isolated Zr⁰–Rh⁰ atom pair, lowest state found, referenced to the free atoms by scalar-relativistic Hartree-Fock (remark: not checked against measurements) → interaction energy (0.3 Å apart) 10702.0 eV, interaction energy (0.35 Å apart) 7302.1 eV, interaction energy (0.4 Å apart) 5159.2 eV, interaction energy (0.45 Å apart) 3620.8 eV, interaction energy (0.5 Å apart) 2616.4 eV, interaction energy (0.6 Å apart) 1481.1 eV
W(110) slab, initially bare, with O surface coverage of 14.2 atoms per square nanometre, removal of one surface atom as WO2(g), 0.85 nm^2 surface supercell by r2SCAN+rVV10 (remark: not checked against measurements; an upper bound) → removal energy (at the easiest site found, with any ligands taken from the surface) 10.09 eV